Simulation summary

compound & symmetry & case & method & density of states within about 0.4 eV of the Fermi energy [states/eV per atom] \\
\hline
La4Au3Ag & Pm & Hf substituting for La (site 4 of 4), 1 in 16 & r2SCAN meta-GGA & 0.839 \\